Formula & Symmetry & Case & Theory & Remark & Result \\
\hline
RuGeSi & P4/nmm & (001) face, 10.7 Å slab & BLYP & doubtful & density of states within about 0.2 eV of the Fermi energy 0.399 states/eV per atom \\
Mo2Sb3 & C2/m & (100) surface, 17.8 Å film & HSE & - & density of states within about 0.2 eV of the Fermi energy 0.293 states/eV per atom \\
Y$_6$AuSe$_5$ & C2/m & (010) face, 6.1 Å slab & SOGGA & - & density of states within about 0.2 eV of the Fermi energy 0.691 states/eV per atom \\
LaPtGa2Al & Imm2 & - & rev-vdW-DF2 & - & density of states within about 0.2 eV of the Fermi energy 0.465 states/eV per atom \\
Ti2CoIn & C2/m & - & WC & - & density of states within about 0.2 eV of the Fermi energy 0.879 states/eV per atom \\
Mg$_3$Y$_3$IrZn$_2$ & P$\bar{6}$2m & (10$\bar{1}$0) face, 12.3 Å slab & GGA-PBEsol & - & density of states within about 0.2 eV of the Fermi energy 1.093 states/eV per atom \\
Fe$_2$PdNi & I4/mmm & - & HSE & - & density of states within about 0.2 eV of the Fermi energy 0.369 states/eV per atom; spin polarisation in the vicinity of the Fermi level -45.91 %; max. atomic spin moment m$_s$ 3.285 μB \\
Pt$_5$Ge & C2/m & (110) face, 13.4 Å slab & GGA-PBEsol & - & density of states within about 0.2 eV of the Fermi energy 0.898 states/eV per atom \\
CaYPt2 & Fm-3m & (110) surface, 7.3 Å film & r²SCAN & - & density of states within about 0.2 eV of the Fermi energy 0.500 states/eV per atom \\
Ba$_3$Al$_4$ & Immm & - & GGA-PBEsol & - & density of states within about 0.2 eV of the Fermi energy 1.095 states/eV per atom; polycrystalline shear modulus in the Voigt-Reuss-Hill approximation 11.58 GPa; Hill-averaged Young's modulus 30.29 GPa; Poisson's ratio from the Hill-averaged bulk and shear moduli 0.308; polycrystalline P-wave velocity 3.378 km s⁻¹; transverse elastic wave velocity in the polycrystal 1.780 km s⁻¹ \\
Mn$_4$FePtNi$_4$ & P4/m & - & WC & - & density of states within about 0.2 eV of the Fermi energy 0.711 states/eV per atom; spin polarisation in the vicinity of the Fermi level -48.18 %; max. atomic spin moment m$_s$ 3.472 μB \\
CaPd$_2$Sn & P6$_3$/mmc & - & GGA-PBEsol & - & density of states within about 0.2 eV of the Fermi energy 0.570 states/eV per atom; polycrystalline shear modulus in the Voigt-Reuss-Hill approximation 34.72 GPa; Hill-averaged Young's modulus 90.07 GPa; single-crystal elastic constant C11 157.0 GPa; single-crystal elastic constant C12 80.52 GPa; single-crystal elastic constant C13 41.29 GPa \\
Ni2AuIn2 & P4/mbm & - & vdW-DF3-opt2 & - & density of states within about 0.2 eV of the Fermi energy 0.518 states/eV per atom \\
Y$_3$PSe$_2$ & P$\bar{3}$m1 & (11$\bar{2}$0) face, 8.0 Å slab & HSE & - & density of states within about 0.2 eV of the Fermi energy 0.472 states/eV per atom \\
ZrTa$_8$Nb$_2$ & - & (001) surface slab, about 7 Å thick, orientation given in the ordered crystal's axes, with hafnium in place of the outermost tantalum & GGA-PBEsol & - & density of states within about 0.2 eV of the Fermi energy 1.231 states/eV per atom \\
YCoSn & Pnma & (100) face, 14.4 Å slab & r²SCAN & - & density of states within about 0.2 eV of the Fermi energy 0.642 states/eV per atom \\
YNiAl$_3$ & Pnma & (001) face, 21.1 Å slab & r²SCAN & - & density of states within about 0.2 eV of the Fermi energy 0.405 states/eV per atom \\
BaPt$_2$Zn$_4$ & - & (100) surface slab, approximately 8 Å thick, indexed in the unit cell of the ordered structure & GAM & - & density of states within about 0.2 eV of the Fermi energy 0.391 states/eV per atom \\
LaPdCuSn$_2$ & P4/nmm & - & GGA-PBEsol & - & density of states within about 0.2 eV of the Fermi energy 0.428 states/eV per atom \\
Zr$_2$TiIr$_2$In$_3$ & Amm2 & (010) face, 6.4 Å slab & HISS & - & density of states within about 0.2 eV of the Fermi energy 0.690 states/eV per atom \\
La$_3$GeN & P4/mbm & (100) face, 7.0 Å slab & r²SCAN & - & density of states within about 0.2 eV of the Fermi energy 1.230 states/eV per atom \\
Ti$_4$Nb$_4$Zn & I4/mmm & - & HSE & - & density of states within about 0.2 eV of the Fermi energy 0.986 states/eV per atom \\
TaPt$_2$S$_2$Se$_4$ & Cm & - & rVV10 & - & density of states within about 0.2 eV of the Fermi energy 0.437 states/eV per atom \\
YZrP$_2$ & R$\bar{3}$m & (10$\bar{1}$0) face, 7.7 Å slab & GGA-PBEsol & - & density of states within about 0.2 eV of the Fermi energy 0.676 states/eV per atom \\
K2VBr6 & C2/m & (110) surface, 11.7 Å film & WC & - & density of states within about 0.2 eV of the Fermi energy 0.759 states/eV per atom; spin polarisation in the vicinity of the Fermi level 100 %; max. atomic spin moment m$_s$ 1.037 μB \\
SnAsTe3 & R3m & - & HSE & - & density of states within about 0.2 eV of the Fermi energy 0.395 states/eV per atom \\
Fe$_3$Al$_2$B$_2$ & Cmmm & (110) face, 11.4 Å slab & HISS & - & density of states within about 0.2 eV of the Fermi energy 0.206 states/eV per atom; spin polarisation in the vicinity of the Fermi level -14.46 %; max. atomic spin moment m$_s$ 2.752 μB \\
Rb$_2$TaCl$_6$ & Fm$\bar{3}$m & (111) face, 17.2 Å slab & GGA-PBEsol & - & density of states within about 0.2 eV of the Fermi energy 1.040 states/eV per atom \\
CaPtPdIn & F-43m & (110) surface, 7.1 Å film & r2SCAN+SOC & - & density of states within about 0.2 eV of the Fermi energy 0.406 states/eV per atom \\
HfV$_3$In$_2$C$_2$ & P3m1 & (11$\bar{2}$0) face, 4.6 Å slab & GGA-PBEsol & - & density of states within about 0.2 eV of the Fermi energy 0.478 states/eV per atom \\
GaSb & - & (100) surface slab, thickness ≈ 14 Å, P substituted for the outermost Sb & rSCAN & - & density of states within about 0.2 eV of the Fermi energy 0.390 states/eV per atom \\
SrCa2Ga & P4/mmm & - & GGA-PBEsol & - & density of states within about 0.2 eV of the Fermi energy 1.010 states/eV per atom; average v$_F$ 3.274 10⁵ m/s; polycrystalline shear modulus in the Voigt-Reuss-Hill approximation 13.90 GPa; Hill-averaged Young's modulus 34.57 GPa; single-crystal elastic constant C11 44.67 GPa; single-crystal elastic constant C12 7.58 GPa \\